Calculated properties

With harmonic transition-state theory on optB88-vdW//rev-vdW-DF2, we obtain for NH$_2$N(ads) → NHN(ads) + H(ads) on the Rh(111) surface (remark: the same calculation in rev-vdW-DF2 missed its lab check on barriers) a log10 of the forward rate constant in s⁻¹ at 200 °C of 1.3, a log10 of the forward rate constant in s⁻¹ at 300 °C of 3.3, a log10 of the forward rate constant in s⁻¹ at 400 °C of 4.8 and a log10 of the reverse rate coefficient in s⁻¹ per surface site at 300 °C, for unit coverages of the reacting species of 3.6. Calculations on CH$_3$CCH* → CH$_3$CC* + H* on Al/Sc-terminated Al$_3$Sc(111) with harmonic transition-state theory on RPBE//rev-vdW-DF2 yield a log10 of the forward rate constant in s⁻¹ at 200 °C of -0.7, a log10 of the forward rate constant in s⁻¹ at 300 °C of 1.8, a log10 of the forward rate constant in s⁻¹ at 400 °C of 3.5, a log10 of the reverse rate coefficient in s⁻¹ per surface site at 300 °C, for unit coverages of the reacting species of 6.0 and a log10 of the reactive sticking coefficient at 300 °C of -3.3. Calculations on the reaction Ta(NH)F5* → Ta(HF)NF4* on N-terminated ε-TaN(10-11) with harmonic transition-state theory on rev-vdW-DF2 (remark: this method missed its lab check on barriers; a lower path, on which other bonds change too, may exist; the barrier may be far too high, as the path may not begin at the reactant's lowest pose; only an estimate, as no saddle converged) yield a log10 of the forward rate constant in s⁻¹ at 200 °C of -7.6, a log10 of the forward rate constant in s⁻¹ at 300 °C of -3.8, a log10 of the forward rate constant in s⁻¹ at 400 °C of -1.2 and a log10 of the reverse rate constant in s⁻¹ at 300 °C of 8.8. With harmonic transition-state theory on rev-vdW-DF2, we obtain for the reaction CH2NH* → CH2N* + H* on Al/Ir-terminated IrAl(110) (remark: this method missed its lab check on barriers) a log10 of the forward rate constant in s⁻¹ at 200 °C of 3.1, a log10 of the forward rate constant in s⁻¹ at 300 °C of 5.0, a log10 of the forward rate constant in s⁻¹ at 400 °C of 6.3, a log10 of the reverse rate coefficient in s⁻¹ per surface site at 300 °C, for unit coverages of the reacting species of 0.2 and a log10 of the reactive sticking coefficient at 300 °C of -0.1. Calculations on AlCl4* → AlCl3* + Cl* on the Al-terminated RuAl(100) surface with harmonic transition-state theory on r2SCAN+rVV10//rev-vdW-DF2 (remark: the same calculation in rev-vdW-DF2 missed its lab check on barriers) yield a log10 of the forward rate constant in s⁻¹ at 200 °C of 9.8, a log10 of the forward rate constant in s⁻¹ at 300 °C of 10.4, a log10 of the forward rate constant in s⁻¹ at 400 °C of 10.7 and a log10 of the reverse rate coefficient in s⁻¹ per surface site at 300 °C, for unit coverages of the reacting species of 10.2. Calculations on the MoOF$_4$ + Al → MoOF$_3$ + AlF reaction with all species adsorbed on Mo(110) with harmonic transition-state theory on optB88-vdW//rev-vdW-DF2 (remark: the same calculation in rev-vdW-DF2 missed its lab check on barriers) yield a log10 of the forward rate constant in s⁻¹ at 200 °C, per site at unit coverages of 10.8, a log10 of the forward rate constant in s⁻¹ at 300 °C, per site at unit coverages of 11.2, a log10 of the forward rate constant in s⁻¹ at 400 °C, per site at unit coverages of 11.4 and a log10 of the reverse rate coefficient in s⁻¹ per surface site at 300 °C, for unit coverages of the reacting species of -1.1. With harmonic transition-state theory on RPBE//rev-vdW-DF2, we obtain for the HCl* → Cl* + H* step on Si-terminated RhSi(011), a MnP-type structure indexed with b < a < c a log10 of the forward rate constant in s⁻¹ at 200 °C of 11.0, a log10 of the forward rate constant in s⁻¹ at 300 °C of 11.2, a log10 of the forward rate constant in s⁻¹ at 400 °C of 11.3, a log10 of the reverse rate coefficient in s⁻¹ per surface site at 300 °C, for unit coverages of the reacting species of 0.9 and a log10 of the reactive sticking coefficient at 300 °C of -3.1. With harmonic transition-state theory on rev-vdW-DF2, we obtain for the reaction P2* → 2 P* on Si-terminated PtSi(011) (axes b < a < c) (remark: this method missed its lab check on barriers) a log10 of the forward rate constant in s⁻¹ at 200 °C of 5.1, a log10 of the forward rate constant in s⁻¹ at 300 °C of 6.5, a log10 of the forward rate constant in s⁻¹ at 400 °C of 7.5 and a log10 of the reverse rate coefficient in s⁻¹ per surface site at 300 °C, for unit coverages of the reacting species of 12.0.